Relaxed structures from a DFT study of interstitial O near the interface of Al2SiO5 on GaN(0001)

They can include metastable forms and reference structures, such as a clean host or a free molecule. Learned potentials proposed many of the starting structures, and made any amorphous part.

A periodic cell (Al30Ga75H4N75O77Si15, charge -2), relaxed in r2SCAN:
276
Lattice="11.4785 0 0 -0.4415 11.47 0 0.5053 -0.5656 23.5528" pbc="T T T"
N 11.171 4.778 0.003
N 4.983 6.285 -0.002
N 1.005 10.141 0.038
N 0.46 1.651 0.063
N 10.281 7.88 0.09
N 7.23 8.6 0.064
N 9.378 10.876 0.08
N 8.093 5.576 0.155
Ga 5.405 1.518 0.439
Ga 8.475 0.745 0.486
Ga 4.451 4.51 0.463
Ga 1.456 5.257 0.545
Ga 3.64 7.529 0.501
Ga 2.239 2.198 0.612
Ga 10.71 3.024 0.635
Ga 7.6 3.75 0.558
Ga 9.884 6.038 0.642
Ga 6.687 6.824 0.639
Ga 5.845 9.83 0.552
Ga 2.831 10.556 0.563
Ga 0.6 8.33 0.65
Ga 8.923 9.095 0.728
Ga -0.328 11.377 0.708
N 5.405 1.458 2.438
N 8.479 0.699 2.478
N 7.604 3.743 2.527
N 4.504 4.494 2.502
N 1.451 5.286 2.536
N 3.621 7.568 2.521
N 5.85 9.891 2.526
N 2.766 10.626 2.537
N 2.3 2.193 2.568
N 10.699 2.986 2.593
N 9.836 6.055 2.603
N 6.723 6.818 2.605
N 0.57 8.338 2.591
N 8.946 9.111 2.65
N -0.341 11.378 2.633
Ga 6.718 0.201 3.148
Ga 5.826 3.242 3.131
Ga 4.94 6.278 3.137
Ga 3.652 0.937 3.157
Ga 0.543 1.706 3.223
Ga 8.922 2.476 3.169
Ga 2.762 3.992 3.16
Ga 11.167 4.774 3.188
Ga 8.05 5.534 3.178
Ga 1.893 7.052 3.2
Ga 10.281 7.832 3.232
Ga 7.153 8.601 3.203
Ga 4.083 9.343 3.156
Ga 1.015 10.121 3.221
Ga 9.354 10.909 3.219
N 6.726 0.195 5.121
N 3.64 0.94 5.13
N 8.933 2.471 5.133
N 5.837 3.237 5.106
N 2.751 3.99 5.134
N 11.156 4.763 5.146
N 8.051 5.528 5.141
N 4.949 6.292 5.115
N 4.077 9.36 5.129
N 0.549 1.701 5.18
N 1.873 7.064 5.158
N 10.273 7.84 5.183
N 7.158 8.604 5.159
N 0.997 10.13 5.176
N 9.37 10.904 5.169
Ga 11.581 -0.079 5.819
Ga 8.487 0.7 5.791
Ga 5.395 1.465 5.764
Ga 2.32 2.214 5.794
Ga 10.7 2.983 5.779
Ga 7.6 3.741 5.757
Ga 4.515 4.515 5.758
Ga 1.442 5.273 5.776
Ga 9.825 6.036 5.757
Ga 6.709 6.805 5.752
Ga 3.648 7.573 5.77
Ga 0.567 8.348 5.81
Ga 8.927 9.114 5.785
Ga 5.832 9.879 5.779
Ga 2.765 10.631 5.801
N 8.501 0.696 7.746
N 5.384 1.471 7.718
N 10.705 2.979 7.738
N 7.603 3.733 7.716
N 4.51 4.521 7.718
N 1.442 5.277 7.725
N 9.832 6.032 7.701
N 6.711 6.806 7.708
N 3.648 7.578 7.718
N 8.93 9.113 7.736
N 5.829 9.882 7.738
N 11.571 -0.082 7.789
N 2.313 2.208 7.767
N 0.572 8.366 7.766
N 2.756 10.629 7.77
Ga 6.718 0.21 8.348
Ga 8.053 5.534 8.303
Ga 10.264 7.825 8.322
Ga 3.644 0.933 8.414
Ga 0.538 1.705 8.404
Ga 8.942 2.482 8.381
Ga 5.825 3.254 8.364
Ga 2.757 4.008 8.385
Ga 11.16 4.766 8.353
Ga 4.946 6.301 8.387
Ga 1.897 7.06 8.368
Ga 7.159 8.59 8.352
Ga 4.071 9.338 8.417
Ga 9.357 10.88 8.43
Ga 0.998 10.152 8.454
N 8.071 5.54 10.232
N 10.276 7.808 10.24
N 6.711 0.243 10.272
N 8.957 2.496 10.347
N 5.816 3.269 10.312
N 2.747 4.013 10.345
N 11.176 4.761 10.305
N 4.935 6.302 10.338
N 1.896 7.059 10.297
N 7.153 8.58 10.292
N 3.64 0.923 10.384
N 0.528 1.702 10.373
N 4.072 9.314 10.371
N 9.323 10.871 10.417
N 0.988 10.186 10.463
Ga 9.832 6.044 10.847
Ga 2.315 2.227 10.932
Ga 7.595 3.79 10.876
Ga 6.72 6.787 10.881
Ga 0.55 8.33 10.857
Ga 5.848 9.89 10.888
Ga 8.439 0.72 10.984
Ga 5.396 1.477 10.964
Ga 10.715 3.009 10.986
Ga 4.512 4.545 11.022
Ga 1.445 5.309 10.96
Ga 8.921 9.02 10.999
Ga 11.506 -0.053 11.072
Ga 3.619 7.546 11.122
Ga 2.818 10.598 11.123
H 9.077 8.658 12.476
O 0.639 8.136 12.633
O 6.08 10.337 12.592
O 7.535 3.805 12.728
O 9.795 5.642 12.686
O 6.864 6.408 12.661
O 5.427 1.774 12.834
O 2.284 2.102 12.796
O 4.175 4.488 12.824
O 11.132 0.377 12.943
O 8.354 1.083 12.855
O 11.124 3.142 12.883
O 1.224 5.399 12.865
O 3.464 7.258 12.917
O 3.342 10.477 12.886
Al 7.09 2.239 13.483
Al 11.151 4.819 13.488
Al 8.196 5.405 13.513
Al 0.657 1.797 13.579
Al 3.866 2.002 13.785
Al 9.524 0.18 13.9
Al 2.295 6.435 13.87
O 8.188 10.067 14.021
Si 0.518 8.642 14.124
Si 6.489 10.06 14.09
Al 6.38 7.026 14.28
Si 4.434 4.655 14.416
O 1.354 9.978 14.389
Si 2.834 10.652 14.403
O 8.143 6.995 14.614
O 5.97 8.631 14.595
O 10.517 8.688 14.645
O 3.187 0.738 14.735
O 8.799 4.442 14.857
O 5.634 5.594 14.871
Al 8.836 8.587 14.884
O 4.394 3.16 14.971
O 1.206 7.38 14.98
O 3.05 5.334 15.145
O 6.484 -0.321 15.152
O 7.221 2.33 15.155
O 0.764 1.882 15.268
O 11.222 5.184 15.267
O 9.776 0.708 15.485
O 3.574 10.2 15.85
Si 9.78 4.722 16.036
Al 0.12 6.718 16.383
O 8.569 9.185 16.44
Al 1.151 0.914 16.599
Si 6.687 2.365 16.639
Al 5.66 -0.382 16.685
O 0.759 10.621 16.778
O 10.103 3.36 16.893
O 9.707 6.101 16.929
Al 9.525 1.329 17.025
O 5.469 1.37 16.986
Al 2.837 4.965 16.995
O 6.634 3.838 17.271
O 11.205 8.134 17.331
O 1.502 6.134 17.354
Al 2.688 10.631 17.399
O 1.745 3.429 17.469
O 2.645 0.92 17.56
O 7.881 1.64 17.617
O 6.71 6.853 17.65
O 3.915 6.613 17.699
O 6.553 10.128 17.804
O 11.278 1.385 17.945
Al 11.57 3.236 17.92
O 4.042 3.926 17.854
Si 0.41 9.442 17.862
Si 8.154 9.684 17.863
O 2.03 9.044 18.1
O 9.396 -0.33 18.242
Al 8.418 6.763 18.176
O 4.218 10.731 18.23
Al 3.121 2.453 18.304
Al 2.406 7.314 18.397
Si 5.353 6.911 18.507
Al 5.615 4.084 18.641
O 8.469 8.433 18.848
O 11.294 10.167 19.145
Al 5.447 10.047 19.238
Al 10.77 0.094 19.272
O 11.211 4.258 19.257
O 8.743 5.389 19.256
O 4.996 8.292 19.306
Al 7.572 1.754 19.452
O 9.17 2.638 19.528
O 5.498 5.615 19.525
O 6.214 2.846 19.77
Si 9.661 4.211 19.77
O 7.136 0.102 20.017
O 3.316 2.286 19.987
O 2.036 7.012 20.009
O 10.641 0.854 20.907
O 5.359 10.012 21.089
O 1.721 -0.352 21.309
O 2.217 4.759 21.261
O 9.375 7.293 21.332
O 7.718 2.038 21.384
O 1.156 2.659 21.384
Al 3.119 3.254 21.42
O 10.04 3.929 21.384
Si 2.378 6.367 21.449
O 6.302 7.431 21.391
O 2.929 9.053 21.362
O 8.024 9.789 21.355
Al 9.477 2.19 21.536
Si 6.44 3.211 21.525
O 4.856 3.876 21.529
O 7.14 4.671 21.505
Al 5.625 5.712 21.501
O 0.287 6.093 21.503
O 4.019 6.65 21.471
Al 4.624 8.381 21.488
O 0.198 8.699 21.469
Si 6.772 10.775 21.487
Al 0.407 4.28 21.601
Al 0.811 1.028 21.748
Al 7.88 8.068 21.705
Si 1.518 9.611 21.807
Si 10.856 7.36 21.884
H 4.037 0.314 22.512
H 9.889 10.226 22.615
H 8.508 5.014 22.683
N 7.199 -0.339 23.251
N 9.491 1.949 23.444
N 6.337 2.728 23.376
N 2.318 6.524 23.362
N 4.114 0.36 23.532
N 3.188 3.33 23.468
N 4.633 8.736 23.483

A periodic cell (Al30Ga75H4N75O77Si15), relaxed in r2SCAN:
276
Lattice="11.4785 0 0 -0.4415 11.47 0 0.5053 -0.5656 23.5528" pbc="T T T"
N 3.615 0.915 0.018
N 7.244 8.611 0.048
N 1.006 10.138 0.043
N 0.498 1.661 0.055
N 8.101 5.551 0.084
N 10.284 7.856 0.067
N 9.397 10.873 0.082
Ga 8.474 0.714 0.517
Ga 5.41 1.477 0.497
Ga 4.535 4.511 0.544
Ga 3.651 7.534 0.538
Ga 2.278 2.203 0.648
Ga 7.615 3.733 0.569
Ga 1.454 5.285 0.587
Ga 9.899 6.016 0.62
Ga 6.714 6.827 0.622
Ga 5.854 9.831 0.569
Ga 2.83 10.548 0.592
Ga 10.736 3.005 0.676
Ga 0.586 8.337 0.66
Ga 8.943 9.085 0.728
Ga -0.314 11.383 0.722
N 8.483 0.686 2.493
N 5.413 1.448 2.473
N 7.614 3.741 2.523
N 4.528 4.492 2.521
N 3.631 7.561 2.532
N 5.857 9.882 2.534
N 2.313 2.2 2.583
N 10.714 2.981 2.611
N 1.453 5.289 2.55
N 9.844 6.042 2.577
N 6.738 6.811 2.58
N 0.573 8.333 2.592
N 8.957 9.103 2.644
N 2.77 10.619 2.554
N -0.331 11.381 2.638
Ga 6.727 0.187 3.176
Ga 3.657 0.929 3.186
Ga 0.556 1.702 3.25
Ga 8.93 2.467 3.18
Ga 5.846 3.23 3.161
Ga 2.77 3.997 3.184
Ga 11.168 4.773 3.212
Ga 8.062 5.531 3.187
Ga 4.96 6.284 3.161
Ga 1.897 7.057 3.223
Ga 10.286 7.82 3.238
Ga 7.166 8.595 3.209
Ga 4.09 9.34 3.18
Ga 1.017 10.115 3.239
Ga 9.366 10.899 3.233
N 6.729 0.187 5.136
N 3.641 0.936 5.148
N 8.935 2.468 5.135
N 5.843 3.235 5.119
N 2.755 3.993 5.144
N 8.059 5.529 5.143
N 4.956 6.291 5.123
N 4.08 9.354 5.143
N 0.554 1.698 5.196
N 11.158 4.766 5.159
N 1.878 7.064 5.171
N 10.277 7.834 5.183
N 7.165 8.598 5.161
N 0.998 10.124 5.186
N 9.375 10.895 5.177
Ga 11.584 -0.086 5.835
Ga 8.492 0.695 5.799
Ga 5.4 1.46 5.779
Ga 2.324 2.214 5.812
Ga 10.7 2.982 5.787
Ga 7.607 3.741 5.769
Ga 4.52 4.514 5.771
Ga 1.445 5.275 5.795
Ga 9.829 6.041 5.78
Ga 6.716 6.803 5.769
Ga 3.652 7.569 5.793
Ga 0.567 8.344 5.828
Ga 8.933 9.104 5.802
Ga 5.837 9.871 5.793
Ga 2.765 10.624 5.82
N 8.499 0.695 7.748
N 5.385 1.469 7.726
N 10.7 2.984 7.739
N 7.604 3.739 7.723
N 4.507 4.518 7.723
N 1.441 5.281 7.743
N 9.834 6.045 7.723
N 6.707 6.804 7.72
N 3.649 7.57 7.74
N 5.829 9.877 7.746
N 11.569 -0.09 7.8
N 2.31 2.211 7.781
N 0.572 8.364 7.782
N 8.933 9.101 7.754
N 2.751 10.622 7.785
Ga 8.053 5.541 8.313
Ga 6.719 0.205 8.352
Ga 3.644 0.929 8.413
Ga 0.526 1.704 8.397
Ga 8.938 2.481 8.381
Ga 5.824 3.255 8.366
Ga 2.757 4.012 8.395
Ga 11.156 4.767 8.361
Ga 4.947 6.288 8.403
Ga 1.893 7.065 8.394
Ga 10.277 7.831 8.37
Ga 7.157 8.588 8.366
Ga 4.073 9.335 8.429
Ga 9.348 10.876 8.433
Ga 0.993 10.144 8.477
N 8.069 5.557 10.24
N 6.708 0.238 10.276
N 8.945 2.5 10.344
N 5.811 3.274 10.312
N 11.166 4.766 10.313
N 1.894 7.065 10.327
N 10.303 7.824 10.308
N 7.141 8.579 10.306
N 3.636 0.924 10.382
N 0.499 1.701 10.361
N 2.74 4.015 10.363
N 4.935 6.269 10.362
N 4.068 9.31 10.382
N 9.299 10.869 10.412
N 0.975 10.179 10.495
Ga 5.4 1.476 10.947
Ga 2.285 2.214 10.886
Ga 7.593 3.803 10.862
Ga 9.826 6.05 10.858
Ga 6.713 6.79 10.895
Ga 5.842 9.894 10.905
Ga 8.43 0.729 10.986
Ga 10.696 3.016 10.979
Ga 1.433 5.311 10.964
Ga 0.578 8.33 10.955
Ga 8.905 9.029 11.017
Ga 11.477 -0.057 11.053
Ga 4.499 4.518 11.051
Ga 3.638 7.535 11.118
Ga 2.812 10.602 11.12
H 9.016 8.676 12.497
O 6.005 10.357 12.615
O 2.224 2.103 12.748
O 7.553 3.851 12.709
O 9.78 5.687 12.706
O 6.832 6.437 12.685
O 5.439 1.831 12.804
O 0.944 8.187 12.769
O 11.059 0.388 12.9
O 8.321 1.114 12.86
O 11.094 3.173 12.886
O 4.154 4.182 12.917
O 1.182 5.471 12.865
O 3.559 7.104 12.898
O 3.303 10.464 12.886
Al 7.083 2.294 13.448
Al 0.602 1.784 13.504
Al 11.135 4.85 13.485
Al 8.174 5.453 13.509
Al 3.853 2.258 13.608
Al 2.142 6.683 13.797
Al 9.484 0.207 13.904
O 8.123 10.114 14.03
Si 6.436 10.101 14.11
Si 0.535 8.84 14.195
Al 6.341 7.068 14.296
O 1.315 10.233 14.422
Si 2.857 10.817 14.379
Si 4.269 4.782 14.453
O 10.478 8.911 14.49
O 8.117 7.064 14.631
O 5.926 8.673 14.645
O 3.443 0.916 14.656
O 5.554 5.616 14.849
O 8.714 4.497 14.886
Al 8.821 8.662 14.882
O 6.994 2.499 15.115
O 4.061 3.271 15.137
O 2.94 5.54 15.096
O 1.139 7.563 15.099
O 6.452 -0.254 15.169
O 0.756 1.688 15.173
O 11.17 5.266 15.259
O 9.685 0.787 15.483
O 3.527 10.283 15.838
Si 9.741 4.773 16.022
Al 0.079 6.761 16.449
O 8.631 9.285 16.448
Al 1.006 0.773 16.55
Si 6.567 2.468 16.621
Al 5.581 -0.363 16.659
Al 3.535 2.395 16.726
O 10.089 3.367 16.817
O 5.226 1.505 16.859
O 1.728 3.511 16.862
Al 2.748 5.043 16.95
O 0.722 10.53 16.854
Al 9.458 1.472 17.006
O 9.675 6.111 16.967
O 2.623 0.955 17.294
O 6.42 3.851 17.376
O 1.447 6.182 17.424
O 11.124 8.129 17.446
Al 2.623 10.626 17.389
O 7.717 1.604 17.492
Al 11.71 3.228 17.657
O 3.878 6.582 17.711
O 3.89 3.863 17.761
O 6.704 6.77 17.763
O 6.506 10.124 17.78
O 11.291 1.383 17.853
Si 8.126 9.712 17.866
Si 0.364 9.411 17.989
O 2.001 9.046 18.204
O 4.175 10.78 18.219
O 9.305 -0.26 18.303
Al 8.418 6.716 18.26
Si 5.311 6.841 18.544
Al 2.405 7.315 18.46
Al 5.345 3.918 18.797
O 8.424 8.439 18.838
O 11.33 4.101 19.108
Al 10.732 0.175 19.242
Al 5.403 10.026 19.216
O 11.233 10.221 19.211
Al 7.638 1.669 19.346
O 9.238 2.497 19.3
O 8.841 5.28 19.284
O 4.943 8.261 19.301
Si 9.78 4.045 19.617
O 5.361 5.546 19.596
O 6.406 2.827 19.747
O 7.055 0.1 19.989
O 2.046 6.964 20.068
O 4.063 3.014 20.189
O 10.716 0.871 20.924
O 5.348 10.008 21.083
O 1.799 -0.375 21.298
O 1.368 2.579 21.302
O 10.133 3.755 21.252
O 9.368 7.332 21.298
O 6.357 7.493 21.35
O 8.042 9.868 21.338
O 7.841 1.932 21.371
O 4.765 2.454 21.433
O 2.244 4.771 21.352
O 2.93 9.001 21.379
Si 6.479 2.923 21.508
Al 5.691 5.865 21.497
O 11.662 6.014 21.451
Si 2.436 6.384 21.509
O 4.064 6.659 21.516
Al 4.623 8.416 21.519
O 0.228 8.657 21.458
Si 6.75 10.802 21.475
Al 9.557 2.095 21.63
Al 3.014 3.236 21.643
Al 0.435 4.252 21.583
O 6.765 4.496 21.55
Al 7.921 8.156 21.697
Al 0.87 0.978 21.751
Si 1.529 9.583 21.819
Si 10.85 7.328 21.856
H 4.075 0.322 22.55
H 8.57 5.001 22.616
H 9.904 10.231 22.615
N 7.193 -0.349 23.256
N 6.36 2.667 23.382
N 2.317 6.538 23.373
N 9.516 1.925 23.497
N 3.248 3.389 23.523
N 11.703 4.17 23.522
N 5.493 5.716 23.526
N 4.642 8.733 23.494

A periodic cell (Al30Ga75H4N75O77Si15, charge -1, net moment 1 μB), relaxed in r2SCAN:
276
Lattice="11.4785 0 0 -0.4415 11.47 0 0.5053 -0.5656 23.5528" pbc="T T T"
N 7.229 8.61 0.007
N 1 10.146 0.047
N 0.449 1.662 0.056
N 8.098 5.579 0.145
N 10.278 7.889 0.081
N 9.373 10.889 0.065
N 4.95 6.286 0.255
Ga 5.402 1.517 0.43
Ga 8.471 0.755 0.477
Ga 4.418 4.444 0.485
Ga 1.45 5.26 0.544
Ga 3.568 7.587 0.545
Ga 5.854 9.84 0.542
Ga 2.223 2.193 0.612
Ga 10.705 3.033 0.635
Ga 7.596 3.755 0.56
Ga 9.892 6.045 0.641
Ga 6.754 6.862 0.637
Ga 2.823 10.575 0.574
Ga 0.585 8.342 0.663
Ga 8.915 9.11 0.704
Ga -0.337 11.389 0.705
N 5.401 1.466 2.428
N 8.474 0.706 2.468
N 7.598 3.75 2.522
N 4.497 4.498 2.503
N 1.447 5.291 2.531
N 3.612 7.581 2.538
N 5.849 9.897 2.514
N 2.764 10.634 2.539
N 2.295 2.199 2.565
N 10.696 2.994 2.589
N 9.834 6.062 2.596
N 6.723 6.827 2.595
N 0.564 8.345 2.596
N 8.939 9.118 2.629
N -0.346 11.386 2.628
Ga 6.717 0.209 3.144
Ga 5.828 3.241 3.137
Ga 4.938 6.287 3.148
Ga 3.649 0.946 3.161
Ga 0.537 1.712 3.225
Ga 8.92 2.48 3.168
Ga 2.747 3.995 3.17
Ga 11.162 4.778 3.193
Ga 8.052 5.536 3.18
Ga 1.878 7.056 3.213
Ga 10.271 7.841 3.231
Ga 7.153 8.616 3.205
Ga 4.084 9.361 3.168
Ga 1.009 10.13 3.225
Ga 9.35 10.915 3.214
N 6.723 0.198 5.115
N 3.639 0.944 5.13
N 8.93 2.473 5.128
N 5.834 3.24 5.104
N 2.748 3.995 5.135
N 11.154 4.766 5.146
N 8.047 5.53 5.134
N 4.946 6.296 5.113
N 4.076 9.364 5.131
N 0.546 1.705 5.179
N 1.87 7.067 5.162
N 10.267 7.844 5.177
N 7.155 8.607 5.152
N 0.994 10.135 5.175
N 9.367 10.908 5.162
Ga 11.578 -0.075 5.822
Ga 8.484 0.702 5.793
Ga 5.395 1.465 5.769
Ga 2.317 2.216 5.798
Ga 10.696 2.985 5.782
Ga 7.599 3.742 5.759
Ga 4.513 4.517 5.761
Ga 1.438 5.277 5.784
Ga 9.822 6.04 5.757
Ga 6.709 6.808 5.753
Ga 3.644 7.578 5.777
Ga 0.561 8.354 5.812
Ga 8.924 9.119 5.784
Ga 5.832 9.884 5.782
Ga 2.762 10.635 5.806
N 8.5 0.694 7.748
N 5.386 1.467 7.722
N 10.704 2.978 7.738
N 7.602 3.73 7.715
N 4.51 4.521 7.716
N 1.442 5.282 7.73
N 9.828 6.03 7.697
N 6.71 6.803 7.702
N 3.645 7.581 7.724
N 8.927 9.116 7.728
N 5.831 9.881 7.735
N 11.572 -0.082 7.789
N 2.312 2.21 7.768
N 0.566 8.368 7.765
N 2.755 10.629 7.771
Ga 8.049 5.531 8.303
Ga 10.256 7.826 8.317
Ga 6.72 0.204 8.357
Ga 3.643 0.933 8.413
Ga 0.537 1.705 8.409
Ga 8.942 2.479 8.385
Ga 5.824 3.252 8.364
Ga 2.757 4.009 8.386
Ga 11.157 4.766 8.351
Ga 4.947 6.301 8.385
Ga 1.889 7.069 8.375
Ga 7.16 8.586 8.35
Ga 4.077 9.343 8.419
Ga 9.359 10.878 8.432
Ga 0.997 10.151 8.459
N 8.064 5.528 10.231
N 10.262 7.806 10.227
N 6.716 0.227 10.287
N 5.813 3.263 10.313
N 2.75 4.015 10.344
N 11.177 4.76 10.301
N 4.937 6.299 10.333
N 1.885 7.074 10.31
N 7.156 8.567 10.281
N 3.64 0.921 10.383
N 0.532 1.7 10.378
N 8.96 2.486 10.354
N 4.085 9.322 10.373
N 9.334 10.865 10.416
N 0.994 10.179 10.47
Ga 9.826 6.042 10.834
Ga 2.318 2.228 10.93
Ga 7.594 3.777 10.876
Ga 1.446 5.312 10.948
Ga 6.722 6.782 10.885
Ga 0.529 8.332 10.869
Ga 5.863 9.876 10.906
Ga 8.452 0.703 10.987
Ga 5.399 1.47 10.951
Ga 10.719 3.009 10.99
Ga 4.513 4.545 11.023
Ga 8.917 9.014 11.003
Ga 11.514 -0.058 11.081
Ga 3.627 7.551 11.1
Ga 2.823 10.596 11.12
H 9.048 8.696 12.492
O 0.31 8.197 12.644
O 6.249 10.215 12.612
O 7.526 3.767 12.73
O 9.781 5.615 12.664
O 6.862 6.391 12.667
O 5.443 1.716 12.826
O 2.305 2.102 12.796
O 4.168 4.54 12.828
O 1.239 5.427 12.849
O 8.371 1.03 12.866
O 11.147 3.157 12.884
O 3.445 7.311 12.89
O 3.354 10.473 12.89
O 11.153 0.377 12.959
Al 7.102 2.192 13.48
Al 11.164 4.847 13.465
Al 8.191 5.373 13.496
Al 0.675 1.812 13.586
Al 3.878 1.931 13.776
Al 9.555 0.164 13.917
Al 2.4 6.36 13.857
Si 6.578 9.991 14.139
Si 0.548 8.556 14.151
O 8.305 10.001 14.166
Al 6.409 6.998 14.302
Si 4.486 4.598 14.417
O 1.307 9.95 14.353
Si 2.802 10.621 14.397
O 8.168 6.963 14.613
O 3.131 0.708 14.732
O 6.009 8.594 14.673
O 4.495 3.088 14.919
O 8.78 4.429 14.86
O 5.668 5.555 14.88
O 1.394 7.376 14.935
O 10.656 8.278 14.989
Al 8.91 8.493 15.028
O 3.088 5.248 15.135
O 6.53 -0.359 15.151
O 7.325 2.259 15.153
O 11.184 5.286 15.224
O 0.761 1.924 15.28
O 9.831 0.715 15.494
O 3.56 10.182 15.833
Si 9.768 4.82 15.999
Al 11.538 6.894 16.295
Al 1.099 0.908 16.596
Si 6.727 2.318 16.613
O 8.618 9.019 16.611
Al 5.25 11.047 16.68
O 0.729 10.612 16.762
Al 9.561 1.632 16.872
O 10.119 3.447 16.864
O 9.65 6.157 16.923
O 5.515 1.331 16.968
Al 2.801 4.994 16.969
O 6.655 3.804 17.212
O 1.44 6.163 17.273
Al 2.686 10.657 17.374
O 2.608 0.938 17.548
O 1.731 3.469 17.495
O 6.659 6.832 17.538
O 11.25 8.123 17.55
O 7.946 1.643 17.61
O 3.85 6.616 17.615
O 4.038 3.915 17.768
O 6.536 10.087 17.819
O 11.208 1.436 17.916
Al 11.567 3.294 17.94
Si 0.429 9.495 17.936
Si 8.129 9.616 17.99
Al 8.35 6.751 18.147
O 2.055 9.092 18.122
O 4.212 10.744 18.211
Al 3.096 2.474 18.28
Al 2.327 7.325 18.335
Si 5.297 6.923 18.376
O 8.896 10.993 18.446
Al 5.604 4.048 18.546
O 8.294 8.334 18.997
O 8.675 5.371 19.236
Al 5.397 10.003 19.219
O 11.39 10.315 19.19
Al 10.717 0.136 19.269
O 11.193 4.318 19.268
O 4.968 8.253 19.252
Al 7.59 1.776 19.449
O 5.459 5.608 19.393
O 9.188 2.662 19.526
O 6.235 2.903 19.757
Si 9.641 4.242 19.772
O 3.356 2.333 19.959
O 2.124 6.977 19.97
O 7.091 0.161 20.057
O 10.644 0.888 20.919
O 5.359 9.969 21.063
Al 5.606 5.718 21.202
O 1.787 -0.329 21.35
O 2.217 4.764 21.271
O 9.396 7.259 21.325
O 8.014 9.797 21.345
O 7.731 2.124 21.384
O 1.169 2.666 21.358
Al 3.113 3.263 21.407
O 10.034 3.972 21.387
Si 2.359 6.374 21.448
O 6.287 7.397 21.377
O 2.912 8.991 21.385
Al 9.49 2.22 21.541
Si 6.44 3.253 21.525
O 4.852 3.947 21.523
O 7.092 4.75 21.529
O 0.352 6.138 21.5
O 4.041 6.608 21.54
Al 4.614 8.368 21.528
O 0.19 8.731 21.458
Si 6.756 10.774 21.471
Al 0.413 4.294 21.584
Al 7.89 8.063 21.605
Al 0.819 1.033 21.736
Si 1.522 9.62 21.819
Si 10.871 7.379 21.879
H 4.018 0.32 22.51
H 9.884 10.245 22.599
H 8.538 5.032 22.675
N 7.188 -0.333 23.236
N 9.483 1.964 23.445
N 6.325 2.744 23.361
N 2.307 6.534 23.375
N 4.109 0.368 23.528
N 3.178 3.324 23.455
N 11.676 4.22 23.539
N 4.631 8.746 23.489
